In experiments on CsTe2O6 (R-3m), a = 7.292, c = 18.332 Å. Calculations on CsTe2O6 in R-3m with PBEsol yield a unit cell dimension a of 7.344 Å, a lattice constant c of 18.32 Å, a volumetric mass density of 5.635 g/cc, a mean nearest-neighbour distance of 2.088 Å, a smallest first-neighbour distance of oxygen of 1.923 Å and a largest O–ligand distance in the first coordination shell of 2.086 Å.
With SevenNet-l3i5 (machine-learned potential), we obtain for SiGe7 in Pmm2 a formation energy from the elements of 0.00 eV/atom.